First-principles data

ωB97M-V//ωB97X-D3(BJ) run on gaseous C7H4N (SMILES N#Cc1cc[c]cc1) (remark: not checked against measurements) finished: adiabatic electron affinity = 1.82 eV
CCSD(T)//ωB97X-D3(BJ) run on gaseous Ru(PH3), name: (phosphine)ruthenium (remark: not checked against measurements; a species has a lower, rearranged form; a ground state's spin is unsure) finished: adiabatic electron affinity = 0.73 eV
ωB97M-V//ωB97X-D3(BJ) run on gaseous SiMe3(O2CH), name: (formato)trimethylsilane (remark: not checked against measurements; the ion is at best metastable) finished: adiabatic electron affinity = -0.90 eV, anion vertical electron detachment energy (VEDE) = 1.34 eV
r²SCAN-D4//ωB97X-D3(BJ) run on gaseous IrMeCl3, name: trichloro(methyl)iridium (remark: not checked against measurements; a ground state's spin is unsure) finished: adiabatic electron affinity = 3.04 eV, anion vertical electron detachment energy (VEDE) = 3.22 eV